Calculated properties

compound & case & method & remark & thermochemical threshold energy at 0 K [eV] \\
\hline
electron-impact dissociative attachment of TiH$_{3}$(SH) gas forming TiH$_{2}$(SH) and H⁻ & - & B2GP-PLYP-D3(BJ)//ωB97X-D3(BJ) & not checked against measurements & 1.80 \\
gas-phase ion-pair formation e⁻ + Hdmamp → CH2NMe2⁺ + (CH3)2COH⁻ + e⁻ & parent molecule: 1-dimethylamino-2-methyl-2-propanol & PBE0-D3(BJ)//ωB97X-D3(BJ) & not checked against measurements & 8.84 \\
gas-phase ion-pair formation e⁻ + AgCp → Ag⁺ + Cp⁻ + e⁻ & - & B2GP-PLYP-D3(BJ)//ωB97X-D3(BJ) & not checked against measurements & 7.33 \\
reaction Fe(PF$_{3}$)$_{3}$(g) + e⁻ → Fe(PF$_{3}$)$_{2}$(g) + PF$_{3}$⁻(g) & - & PBE0-D3(BJ)//ωB97X-D3(BJ) & not checked against measurements & 1.85 \\
the gas-phase dissociative ionization e⁻ + AlMe2(NCO) → AlMe2 + NCO⁺ + 2 e⁻ & - & B2GP-PLYP-D3(BJ)//ωB97X-D3(BJ) & not checked against measurements & 17.28 \\
the gas-phase dissociative ionization e⁻ + SiCl2(OMe) → SiCl(OMe)⁺ + Cl + 2 e⁻ & - & PBE0-D3(BJ)//ωB97X-D3(BJ) & not checked against measurements & 11.83 \\
the gas-phase dissociative electron attachment e⁻ + GaH(NMe2)2 → Ga(NMe2)2⁻ + H & - & B2GP-PLYP-D3(BJ)//ωB97X-D3(BJ) & not checked against measurements & 1.85 \\
the gas-phase ion-pair formation e⁻ + Se(SH) → Se⁺ + SH⁻ + e⁻ & - & r2SCAN-D4//ωB97X-D3(BJ) & not checked against measurements & 10.43 \\
electron-induced dipolar dissociation of gaseous SiBrI$_{2}$ into Br⁻ and SiI$_{2}$⁺ & - & r2SCAN-D4//ωB97X-D3(BJ) & not checked against measurements & 7.69 \\
HfF$_{3}$(CO)⁺ + F + 2e⁻ channel in electron ionization of gaseous HfF$_{4}$(CO) & - & ωB97M-V//ωB97X-D3(BJ) & not checked against measurements & 13.81 \\
AsBr2⁻ formation by electron attachment to gas-phase AsHBr2 with loss of a neutral hydrogen atom & - & ωB97M-V//ωB97X-D3(BJ) & not checked against measurements; a ground state's spin is unsure & 0.82 \\
the gas-phase dissociative electron attachment e⁻ + InEt(hmds) → In(hmds)⁻ + C2H5 & hmds: bis(trimethylsilyl)amido & PBE0-D3(BJ)//ωB97X-D3(BJ) & not checked against measurements & 0.13 \\
the gas-phase ion-pair formation e⁻ + GaMe2(vinyl) → GaMe2⁺ + C2H3⁻ + e⁻ & - & PBE0-D3(BJ)//ωB97X-D3(BJ) & not checked against measurements & 8.88 \\
gas-phase dissociative ionization e⁻ + Et2S → CH3CH2S⁺ (rearranged) + C2H5 + 2 e⁻ & parent molecule: diethyl sulfide & B2GP-PLYP-D3(BJ)//ωB97X-D3(BJ) & not checked against measurements & 10.12 \\
gas-phase dissociative ionization e⁻ + HfCl2(NMe2) → HfCl2⁺ + NMe2 + 2 e⁻ & - & B2GP-PLYP-D3(BJ)//ωB97X-D3(BJ) & not checked against measurements & 11.68 \\
the gas-phase ion-pair formation e⁻ + MoO(OH)2 → MoO(OH)⁺ + OH⁻ + e⁻ & - & CCSD(T)//ωB97X-D3(BJ) & not checked against measurements; some of this molecule's thresholds have a large triples correction; a ground state's spin is unsure & 10.58 \\
MnCl(CO)$_{3}$⁻ formation from gaseous MnCl(CO)$_{4}$ by electron-induced dipolar dissociation with loss of CO⁺ & - & ωB97M-V//ωB97X-D3(BJ) & not checked against measurements; the double hybrid and the other functionals disagree & 13.21 \\
gas-phase dissociative ionization e⁻ + Al(MeCp) → Al⁺ + MeCp + 2 e⁻ & - & CCSD(T)//ωB97X-D3(BJ) & not checked against measurements & 9.91 \\
electron-induced dipolar dissociation of gaseous GaH(OH$_{2}$) into H⁻ and Ga(OH$_{2}$)⁺ & - & CCSD(T)//ωB97X-D3(BJ) & not checked against measurements & 7.27 \\
dissociative (e,2e) reaction of gas-phase SbHBr leading to neutral SbH and the Br⁺ ion & - & B2GP-PLYP-D3(BJ)//ωB97X-D3(BJ) & not checked against measurements & 14.28 \\
the gas-phase dissociative ionization e⁻ + AlF3(CO) → AlF3⁺ + CO + 2 e⁻ & - & PBE0-D3(BJ)//ωB97X-D3(BJ) & not checked against measurements & 14.61 \\
the gas-phase dissociative electron attachment e⁻ + TaCl4(NMe2) → TaCl3(NMe2) + Cl⁻ & - & PBE0-D3(BJ)//ωB97X-D3(BJ) & not checked against measurements & 0.25 \\
the gas-phase dissociative ionization e⁻ + WSF4 → WSF3⁺ + F + 2 e⁻ & - & r2SCAN-D4//ωB97X-D3(BJ) & not checked against measurements & 13.51 \\
AlFCl⁺ + Cl + 2e⁻ channel in electron ionization of gaseous AlFCl$_{2}$ & - & CCSD(T)//ωB97X-D3(BJ) & not checked against measurements & 13.17 \\
reaction LaCl$_{2}$(g) + e⁻ → LaCl⁻(g) + Cl(g) & - & PBE0-D3(BJ)//ωB97X-D3(BJ) & not checked against measurements & 4.25 \\
electron-impact ion-pair formation from gas-phase HfH$_{3}$(SH) yielding HfH$_{3}$⁺ and SH⁻ & - & CCSD(T)//ωB97X-D3(BJ) & not checked against measurements & 9.40 \\
dissociative (e,2e) reaction of gas-phase H$_{2}$NCH$_{2}$CH$_{2}$NH$_{2}$ leading to neutral NH$_{2}$CHCH$_{2}$NH$_{2}$ and the H⁺ ion & parent molecule: ethylenediamine & PBE0-D3(BJ)//ωB97X-D3(BJ) & - & 17.28 \\
gas-phase dissociative electron attachment e⁻ + tBuBr → tBu⁻ + Br & parent molecule: tert-butyl bromide & PBE0-D3(BJ)//ωB97X-D3(BJ) & not checked against measurements & 3.09 \\
the gas-phase dissociative ionization e⁻ + MoO2(NH2) → MoO2⁺ + NH2 + 2 e⁻ & - & ωB97M-V//ωB97X-D3(BJ) & not checked against measurements & 12.82 \\
electron-induced dipolar dissociation of gaseous OsCl$_{4}$ into Cl⁻ and OsCl$_{3}$⁺ & - & r2SCAN-D4//ωB97X-D3(BJ) & not checked against measurements; a ground state's spin is unsure & 8.02 \\
the gas-phase dissociative electron attachment e⁻ + HNEt2 → CH3CH2NHCH2 + CH3⁻ & parent molecule: diethylamine & ωB97M-V//ωB97X-D3(BJ) & not checked against measurements & 3.40 \\
gas-phase dissociative electron attachment e⁻ + IrCp(py) → Ir(py) + Cp⁻ & py: pyridine & PBE0-D3(BJ)//ωB97X-D3(BJ) & not checked against measurements & 3.35 \\